First-principles data

transition-state theory on r²SCAN+rVV10 predicts that the reaction C7H8N* + H* → toluidine at a full inhibitor layer of p-toluidine (bound by toluidine + OH* → C7H8N* + H2O; 4.2 per nm²) on OH-terminated amorphous HfO2 (6.7 OH nm⁻²) (surface cell area 1.19 nm²) (remark: this method missed its lab check on layers' densities and losses; one patch of a glass that a learned potential made) has a base-10 logarithm of the product desorption rate constant in s⁻¹ at 250 °C of 8.4.
transition-state theory on optB88-vdW//r²SCAN+rVV10 gives the reaction CoCp2 → C10H9Co* + H* (by C-H scission, with the H going to the surface's N; CoCp2 = bis(cyclopentadienyl)cobalt) on bare TiN(100) (1.16 nm² cell, gas at 10 Pa) (remark: r2SCAN+rVV10 missed its lab check on sticking probabilities; the product can fall back, so it assumes a further step that takes 1 s; with estimated vibrations) a log10 of the site-normalised net rate (s⁻¹) at 150 °C, parallel reactions not considered of -14.3, a log10 of the site-normalised net rate (s⁻¹) at 250 °C, parallel reactions not considered of -14.1, a log10 of the site-normalised net rate (s⁻¹) at 350 °C, parallel reactions not considered of -14.0 and a log10 of the site-normalised net rate (s⁻¹) at 450 °C, parallel reactions not considered of -13.9.
ωB97M-V//r²SCAN+rVV10 predicts that the reaction Si(OH)(OtBu)3 → C12H27O4Si* + H* (by O-H scission, and then H2O leaves to the gas; Si(OH)(OtBu)3 = tris(tert-butoxy)(hydroxy)silane) at a full inhibitor layer of (dimethylamino)trimethylsilane (bound by SiMe3(NMe2) + H* → SiC3H9* + C2H7N; 2.8 per nm²) on OH-terminated amorphous SiO2 (4.1 OH nm⁻²) (surface cell area 1.45 nm²) (remark: not checked against measurements; one patch of a glass that a learned potential made; the slab has a lower form) has an energy of the adsorbed products relative to the separated reactants of 1.53 eV and a reaction energy to the fully separated products, referenced to the separated reactants of 1.69 eV.